DFT results

G₀W₀@r2SCAN, before the exciton predicts that Y4LaN5 (R-3m, rhombohedral) has a calculated QP gap Eg (G₀W₀, no e–h interaction) of 0.82 eV.